Pd$_{6}$Cu$_{5}$Se (Immm) / DFT (r2SCAN) / absorption cross section per unit volume of a small sphere in water from 400 to 700 nm 18 μm²/μm³ / absorption cross section per unit volume of a small sphere in water from 700 to 1350 nm 4.1 μm²/μm³